| Crystal | Case | Functional | Remark | Interface-averaged electron Schottky barrier in the up-polarized state minus that in the down-polarized state [eV] |
|---|---|---|---|---|
| a shorted capacitor of polar (Pca21) Hf0.5Zr0.5O2 (001) between Ti-ended TiN(111) electrodes | 8 cation planes thick, ordered alloy, rock-salt TiN strained to fit the film, abrupt single-domain model, polarization counted from cubic fluorite, with Nb in place of the metal of the electrode's first plane at its top interface | TASK on r2SCAN+rVV10 geometries | not checked against measurements | 0.84 |
| metal-ferroelectric-metal stack of (001)-oriented P4mm PbZr0.5Ti0.5O3 and Pd(001) electrodes at zero bias | 16 cation planes thick, ending in (Zr,Ti)O2 below and PbO above, ordered alloy, fcc Pd strained to fit the film, single domain | r2SCAN+rVV10 | not checked against measurements; sensitive to the k-mesh; sensitive to spin; an interface reacted | 0.78 |